Computed values

With B1WC, we obtain for Zn₃MgSe₂TeS (Cm, no. 8) an energy of mixing from MgZn3Se2Te2 and MgZn3Se2S2 in the Cmm2 structure of 15.44 meV/atom.